2×1-reconstructed Ge(100) with OH and H sharing each dimer and no alternation of the OH side along the row, reaction O-H* + Ti(OiPr)4 → O-Ti(OiPr)3* + iPrOH (first ligand exchange), 1.28 nm² slab cell by HSE06-D3(BJ)//r²SCAN+rVV10 (remark: r2SCAN+rVV10 missed its lab check on barriers) → overall barrier (largest rise from any state to a later one, desorption included) 0.39 eV